{"formula": "Sn2Mg3Sr", "sg": "C2/m, no. 12", "xc": "DFT (r2SCAN)", "bulk elastic modulus [GPa]": 39}
{"formula": "AlCo2Sc3", "sg": "P4/mmm, no. 123", "xc": "DFT (r2SCAN)", "bulk elastic modulus [GPa]": 92}
{"formula": "AlAuNiHf", "sg": "P-3m1, no. 164", "xc": "DFT (r2SCAN)", "bulk elastic modulus [GPa]": 160}
{"formula": "In8Au3Sr3", "sg": "C2/m, no. 12", "xc": "DFT (r2SCAN)", "bulk elastic modulus [GPa]": 54}
{"formula": "Au3PtBa2", "sg": "Pmm2, no. 25", "xc": "DFT (r2SCAN)", "bulk elastic modulus [GPa]": 57}
{"formula": "Zn4Pt4Sr3", "sg": "Immm, no. 71", "xc": "DFT (r2SCAN)", "bulk elastic modulus [GPa]": 78}
{"formula": "Ga2Y4Ge5", "sg": "P2/m, no. 10", "xc": "DFT (r2SCAN)", "bulk elastic modulus [GPa]": 83}
{"formula": "RhMoNb2", "sg": "P4/mmm, no. 123", "xc": "DFT (r2SCAN)", "bulk elastic modulus [GPa]": 227}
{"formula": "TiPdPt2", "sg": "P4/mmm", "xc": "DFT (r2SCAN)", "bulk elastic modulus [GPa]": 239}
{"formula": "DySCl", "sg": "P21/c", "xc": "DFT (r2SCAN)", "bulk elastic modulus [GPa]": 60}
{"formula": "alpha-ZrNCl", "sg": "Pmmn", "xc": "r2SCAN+rVV10", "bulk elastic modulus [GPa]": 45}
{"formula": "Al4SrS7", "sg": "Pmn2_1, no. 31", "xc": "DFT (r2SCAN)", "bulk elastic modulus [GPa]": 21}
{"formula": "Y3TaN4", "sg": "Cmmm", "xc": "DFT (r2SCAN)", "bulk elastic modulus [GPa]": 209}
{"formula": "ZrLi2Rb2Te4", "sg": "C222, no. 21", "xc": "r2SCAN+rVV10", "bulk elastic modulus [GPa]": 16}
{"formula": "Cr4WF12", "sg": "I4/mmm", "xc": "r2SCAN+U", "bulk elastic modulus [GPa]": 62}
{"formula": "cryolite-type ScNa3Cl6", "xc": "DFT (r2SCAN)", "bulk elastic modulus [GPa]": 25}
{"formula": "W2Pd3Pt4", "sg": "C2/m", "xc": "DFT (r2SCAN)", "bulk elastic modulus [GPa]": 275}
{"formula": "TiRhPt4", "sg": "C2/m", "xc": "DFT (r2SCAN)", "bulk elastic modulus [GPa]": 260}
{"formula": "Al2Pt4Ni3", "sg": "C2/m, no. 12", "xc": "DFT (r2SCAN)", "bulk elastic modulus [GPa]": 218}
{"formula": "Sm3Zn11", "sg": "Immm", "xc": "DFT (r2SCAN)", "bulk elastic modulus [GPa]": 82}
{"formula": "Tm2Ni12P7", "sg": "P-6", "xc": "DFT (r2SCAN)", "bulk elastic modulus [GPa]": 190}
{"formula": "LiRb2SbCl6", "sg": "Fm-3m, no. 225", "xc": "r2SCAN+rVV10", "bulk elastic modulus [GPa]": 26}
{"formula": "Zn4AuAg2", "sg": "Cmmm, no. 65", "xc": "DFT (r2SCAN)", "bulk elastic modulus [GPa]": 103}
{"formula": "Ga5IrTi6", "sg": "Immm, no. 71", "xc": "DFT (r2SCAN)", "bulk elastic modulus [GPa]": 135}
{"formula": "PdCa2O4", "sg": "Pbam, no. 55", "xc": "DFT (r2SCAN)", "bulk elastic modulus [GPa]": 126}
{"formula": "S", "sg": "C2, no. 5", "xc": "r2SCAN+rVV10", "bulk elastic modulus [GPa]": 14, "experiment": "S (Fddd): bulk modulus = 7.8 GPa (298 K)"}
{"formula": "AgGdSi", "sg": "P-62m, no. 189", "xc": "DFT (r2SCAN)", "bulk elastic modulus [GPa]": 91}
{"formula": "TiMnSb2O8", "sg": "Cmmm, no. 65", "xc": "r2SCAN+U", "bulk elastic modulus [GPa]": 192}
{"formula": "YMg2Ti3S8", "sg": "R-3m", "xc": "DFT (r2SCAN)", "bulk elastic modulus [GPa]": 75}
{"formula": "IrY6O12", "sg": "R-3, no. 148", "xc": "DFT (r2SCAN)", "bulk elastic modulus [GPa]": 155}
{"formula": "ScAgSrTe2Se", "sg": "Cmcm, no. 63", "xc": "r2SCAN+rVV10", "bulk elastic modulus [GPa]": 49}
{"formula": "ZnNiCaBa", "sg": "R3m, no. 160", "xc": "r2SCAN+rVV10", "bulk elastic modulus [GPa]": 26}